Simulation summary

crystal, symmetry, case, functional, surface energy [J/m²]
Li2Ba2AgAsTe2, P63mc, (0001) surface, r²SCAN+rVV10, 0.44